Calculated properties

[rev-vdW-DF2] solid Os(C9H12)(acac)2 (C9H12 has SMILES C1=CC2CC=CC(C1)C2), molecular solid in P-1, primitive cell of 2 formula units, assumed to pack like the corresponding ruthenium compound: mean r(Os–O) = 2.089 Å, mean r(Os–C) = 2.173 Å, nearest C–H distance between neighboring molecules = 2.64 Å, smallest intermolecular H–H separation = 2.13 Å, nearest O–H distance between neighboring molecules = 2.52 Å